Computed values

Q: What does rev-vdW-DF2 give for TaI on Al-terminated Al3Ta(110)?
A: The shortest bond between an Ta atom of the adsorbate and an Ta atom of the surface is 2.58 angstrom, the d_min(Ta–Al), adsorbate Ta to surface Al is 2.70 angstrom and the intramolecular Ta–I bond length of the adsorbed species is 2.72 angstrom.